First-principles data

We ran DFT (r2SCAN) on a Fe dopant on a Sn site in triclinic Ag2BaSe3SnTe (P1) (1 in 4) and found that its unit-cell parameter a is 6.707 Å, its length of lattice vector b is 6.653 Å, its length of lattice vector c is 6.830 Å, its average distance from the dopant site to its 4 nearest neighbors is 2.460 Å and its volume change per atom is -3.063 %.
When a Nb dopant on a Pd site in trigonal In3Pd2 (P-3m1) (1 in 12) is calculated with DFT (r2SCAN), the unit-cell parameter a is 4.588 Å, the length of lattice vector c is 5.558 Å, the average distance from the dopant site to its 11 nearest neighbors is 2.921 Å and the volume change per atom is 1.582 %.
We ran DFT (r2SCAN) on a B dopant on a C site (next to 4 Si) in triclinic ordered Ge3.5Si3.5C (P1) (1 in 4) and found that its unit-cell parameter a is 3.709 Å, its length of lattice vector b is 6.518 Å, its length of lattice vector c is 12.43 Å, its average distance from the dopant site to its 4 nearest neighbors is 2.107 Å and its volume change per atom is 0.635 %.
We ran DFT (r2SCAN) on rhombohedral NiPtSi2Ti2 (R3m) and found that its unit-cell parameter a is 4.038 Å and its length of lattice vector c is 19.82 Å.
We ran DFT (r2SCAN) on a Ti dopant on a Lu site in hexagonal La2LuO6Sc (P-6m2) (1 in 4) and found that its unit-cell parameter a is 3.773 Å, its length of lattice vector c is 12.46 Å, its average distance from the dopant site to its 5 nearest neighbors is 1.943 Å and its volume change per atom is -1.590 %.
We ran DFT (r2SCAN) on a C dopant on an As site in orthorhombic AsCaNSr2 (Imma) (1 in 6) and found that its unit-cell parameter a is 7.206 Å, its length of lattice vector b is 9.400 Å, its length of lattice vector c is 7.148 Å, its average distance from the dopant site to its 11 nearest neighbors is 3.408 Å and its volume change per atom is -1.548 %.
When Cr substituting for Cu in H6Cu3ZnO6Cl2 (P-3m1) (1 in 6) is calculated with DFT (r2SCAN), the unit-cell parameter a is 6.331 Å, the length of lattice vector c is 5.737 Å, the average distance from the dopant site to its 4 nearest neighbors is 1.979 Å and the volume change per atom is 1.606 %.
When a Ge dopant on an Al site in cubic AlCu2Ti (Fm-3m) (1 in 8) is calculated with DFT (r2SCAN), the unit-cell parameter a is 5.981 Å, the average distance from the dopant site to its 8 nearest neighbors is 2.622 Å and the volume change per atom is -0.009 %.
We ran DFT (r2SCAN) on monoclinic As4Ga4InN (Cm) and found that its unit-cell parameter a is 6.786 Å, its length of lattice vector b is 3.918 Å and its length of lattice vector c is 16.11 Å.
When Nb3Zn (Pm-3n) is calculated with DFT (r2SCAN), the unit-cell parameter a is 5.148 Å.
We ran DFT (r2SCAN) on tetragonal Cu2Hf3Ru (P4/mmm) and found that its unit-cell parameter a is 3.224 Å and its length of lattice vector c is 9.640 Å.
We ran DFT-PBEsol on a Rh dopant on a Ca site in brownmillerite-type Al2Ca2O5 (1 in 8) and found that its unit-cell parameter a is 14.13 Å, its length of lattice vector b is 5.404 Å, its length of lattice vector c is 5.258 Å, its average distance from the dopant site to its 7 nearest neighbors is 2.335 Å and its volume change per atom is -0.719 %.
We ran DFT (r2SCAN) on a Te dopant on a Bi site in cubic BiCuZn (F-43m) (6.25% Te) and found that its unit-cell parameter a is 6.227 Å, its average distance from the dopant site to its 4 nearest neighbors is 2.609 Å and its volume change per atom is 0.043 %.
We ran DFT (r2SCAN) on Hg substituting for Cd in CdZnSi2P4 (I-4) (1 in 5) and found that its unit-cell parameter a is 5.522 Å, its length of lattice vector c is 10.52 Å, its average distance from the dopant site to its 4 nearest neighbors is 2.523 Å and its volume change per atom is -0.058 %.
When tetragonal Mo2NbSi8W (P4/mmm) is calculated with DFT (r2SCAN), the unit-cell parameter a is 3.219 Å and the length of lattice vector c is 15.85 Å.
When Hf2CoAl3 (P63/mmc) is calculated with DFT-PBEsol, the unit-cell parameter a is 5.184 Å and the length of lattice vector c is 8.142 Å.
We ran DFT (r2SCAN) on tetragonal Ag4AlMg3 (I4/mmm) and found that its unit-cell parameter a is 4.621 Å and its length of lattice vector c is 13.05 Å.
We ran hybrid DFT (HSE06) on tetragonal ordered Mg0.25Zn0.75O (I4/mmm) and found that its unit-cell parameter a is 4.254 Å, its length of lattice vector c is 8.529 Å, its ρ_calc is 6.119 g cm⁻³, its average nearest-neighbour interatomic distance is 2.118 Å and its shortest interatomic contact is 2.102 Å.
We ran DFT (r2SCAN) on a Ge dopant on an In site in trigonal Al4GaInP6 (P3m1) (1 in 4) and found that its unit-cell parameter a is 3.905 Å, its length of lattice vector c is 19.15 Å, its average distance from the dopant site to its 4 nearest neighbors is 2.364 Å and its volume change per atom is -1.148 %.
We ran DFT-PBEsol on orthorhombic ordered Si0.5Ge0.25Sn0.25 (Imm2) and found that its unit-cell parameter a is 4.064 Å, its length of lattice vector b is 13.39 Å and its length of lattice vector c is 7.047 Å.
We ran DFT (r2SCAN) on Si substituting for Te in wurtzite ZnTe (P63mc) (1 in 18) and found that its unit-cell parameter a is 4.277 Å, its length of lattice vector c is 7.102 Å, its average distance from the dopant site to its 4 nearest neighbors is 2.403 Å and its volume change per atom is -1.620 %.
We ran hybrid DFT (HSE06) on BaCuBSe3 (C2/m) and found that its unit-cell parameter a is 12.04 Å, its length of lattice vector b is 6.903 Å, its length of lattice vector c is 8.087 Å, its ρ_calc is 4.873 g cm⁻³, its average nearest-neighbour interatomic distance is 2.236 Å and its β (conventional cell) is 114.5 deg.
We ran DFT-PBEsol on Co2NiCuAl4 (P4mm) and found that its unit-cell parameter a is 2.851 Å and its length of lattice vector c is 11.57 Å.
We ran DFT (r2SCAN) on a Ga dopant on a Sn site (site 1 of 3) in monoclinic ordered Sn0.3Ge0.1Si0.6 (Cm) (1 in 9) and found that its unit-cell parameter a is 13.58 Å, its length of lattice vector b is 4.028 Å, its length of lattice vector c is 10.04 Å, its average distance from the dopant site to its 4 nearest neighbors is 2.463 Å and its volume change per atom is -1.550 %.
When Ag substituting for Pt in PtS (P42/mmc) (1 in 16) is calculated with DFT (r2SCAN), the unit-cell parameter a is 3.510 Å, the length of lattice vector c is 6.137 Å, the average distance from the dopant site to its 4 nearest neighbors is 2.445 Å and the volume change per atom is 1.216 %.
We ran DFT (r2SCAN) on monoclinic GeSe3Sr (C2/m) and found that its unit-cell parameter a is 12.36 Å, its length of lattice vector b is 9.467 Å, its length of lattice vector c is 4.844 Å, its ρ_calc is 4.661 g cm⁻³, its average nearest-neighbour interatomic distance is 2.508 Å and its β (conventional cell) is 92.81 deg.
We ran DFT-PBEsol on a Cu dopant on a Co site in cubic CoMn3 (Pm-3m) (1 in 8) (remark: doubtful) and found that its unit-cell parameter a is 3.457 Å, its average distance from the dopant site to its 12 nearest neighbors is 2.494 Å and its volume change per atom is 1.502 %.
We ran DFT (r2SCAN) on tetragonal Co2Ge2Lu (I4/mmm) and found that its unit-cell parameter a is 3.878 Å, its length of lattice vector c is 9.989 Å, its ρ_calc is 9.686 g cm⁻³, its average nearest-neighbour interatomic distance is 2.444 Å and its shortest interatomic contact is 2.301 Å.
We ran DFT (r2SCAN) on tetragonal FeIrLaSi2 (I-4m2) and found that its unit-cell parameter a is 4.099 Å, its length of lattice vector c is 10.14 Å, its ρ_calc is 8.636 g cm⁻³, its average nearest-neighbour interatomic distance is 2.521 Å and its shortest interatomic contact is 2.347 Å.
We ran hybrid DFT (HSE06) on H substituting for O (site 3 of 4) in Pb2MoO5 (C2/m) (1 in 20) and found that its unit-cell parameter a is 14.30 Å, its length of lattice vector b is 5.891 Å, its length of lattice vector c is 7.531 Å, its d_avg (doped site to nearest atom) is 1.737 Å and its volume change per atom is 0.856 %.
We ran DFT (r2SCAN) on a Fe dopant on an In site in B1 InP (25% Fe) and found that its unit-cell parameter a is 5.424 Å, its average distance from the dopant site to its 6 nearest neighbors is 2.727 Å and its volume change per atom is -3.751 %.
When Mo2Cr3C2 (C2/m) is calculated with DFT (r2SCAN), the unit-cell parameter a is 8.460 Å, the length of lattice vector b is 2.862 Å, the length of lattice vector c is 6.625 Å, the ρ_calc is 8.454 g cm⁻³, the average nearest-neighbour interatomic distance is 2.096 Å and the β (conventional cell) is 114.4 deg.